First-principles data

Task: estimate the rev-vdW-DF2 result for cyclo[CH2CH2CH2CHCH]* on Al-terminated Ni2Al3(10-11).
Answer: shortest bond from adsorbate C to surface Al 2.03 Å and longest C-C bond length within the adsorbate 1.57 Å

Task: estimate the rev-vdW-DF2 result for CHCC on Al/Ir-terminated IrAl(110) with 15.6 preadsorbed Al atoms/nm² (in-plane cell area 1.02 nm²) (remark: the surface itself rearranges).
Answer: shortest bond from adsorbate C to surface Al 2.03 Å, longest C-C bond length within the adsorbate 1.33 Å and C-H bond length within the adsorbate 1.09 Å